Simulation summary

TeOF2 in Pca21 was studied in r2SCAN+D4, where its magnetic moment per atom equals 0.00 Bohr magnetons per atom.

KAuO2 (potassium aurate) in Cmcm was studied in hybrid DFT (HSE06), where its computed electronic band gap equals 2.99 eV.

Within DFT (r2SCAN), intermetallic ZrNi2Cu in Cmcm is found to have an incompressibility of 172 GPa.

Within DFT (r2SCAN), K2Mg2Si2O7 in P-31m is found to have a magnetic moment per atom of 0.00 Bohr magnetons per atom.